Simulation summary

With r2SCAN+U, we obtain for ilmenite cobalt titanium trioxide a formation energy of -2.51 eV/atom. When it is measured, the formation enthalpy is -291.5 kcal/mol (298 K).

Calculations on Mg$_{16}$Ge$_{16}$Sb$_{31}$H [P2] with HSEsol yield a formation energy of -0.08 eV/atom.

Calculations on LuNiAg [Cmcm] with r2SCAN meta-GGA yield a formation energy of -0.36 eV/atom.

Calculations on Cu$_{6}$SbAsS$_{8}$ [P-42m] with r2SCAN meta-GGA yield a formation energy of -0.30 eV/atom.

With r2SCAN+rVV10, we obtain for NaMg$_{2}$Hf$_{3}$ [P-6m2] a formation energy of 0.10 eV/atom.

With HSEsol, we obtain for LiAgF$_{4}$ [I-4] a formation energy of -1.68 eV/atom.

Calculations on In$_{6}$WO$_{12}$ [R-3] with r2SCAN meta-GGA yield a formation energy of -1.95 eV/atom.

Calculations on Ti2B2C [R-3m] with r2SCAN meta-GGA yield a formation energy of -1.05 eV/atom.

With r2SCAN meta-GGA, we obtain for TiTa$_{2}$Fe$_{2}$CoAs$_{3}$ [Imm2] a formation energy of -0.53 eV/atom.

Calculations on Cs8K4La4H3F21 [P-1] with r2SCAN meta-GGA yield a formation energy of -3.13 eV/atom.

Calculations on Ca$_{2}$BiBr [I4$_{1}$/amd] with r2SCAN+rVV10 yield a formation energy of -1.53 eV/atom.

Calculations on bismuth pyrotitanate [Ima2] with r2SCAN meta-GGA yield a formation energy of -2.42 eV/atom.

Calculations on Co$_{4}$Sc$_{3}$Cr$_{2}$V$_{3}$O$_{16}$ [P2] with r2SCAN meta-GGA yield a formation energy of -2.51 eV/atom.

With r2SCAN meta-GGA, we obtain for La$_{2}$CdO$_{2}$Se$_{2}$ [P4$_{2}$/nmc] a formation energy of -2.66 eV/atom.

With optB86b-vdW, we obtain for BaInI$_{2}$F [P4/nmm] a formation energy of -1.99 eV/atom.

With r2SCAN+rVV10, we obtain for NaMgB$_{13}$C [Ima2] a formation energy of -0.19 eV/atom.